Computed values

## Y3FeC3 (Cmcm, no. 63)
r²SCAN results
NN Fe–C separation: 1.82 Å
NN Y–C separation: 2.40 Å

## Pb4Ga4GeS12 (P-421c, no. 114)
r²SCAN results
NN Ge–S separation: 2.22 Å
NN Ga–S separation: 2.27 Å
NN Pb–S separation: 2.81 Å

## TiCo4Al (F-43m)
r²SCAN results
distance between nearest cobalt atoms: 2.35 Å
NN Ti–Co separation: 2.75 Å
NN Co–Al separation: 2.76 Å

## Cs2SnTe3O12 (R-3m)
r²SCAN results
NN Te–O separation: 1.88 Å
NN Sn–O separation: 2.05 Å
NN Cs–O separation: 3.10 Å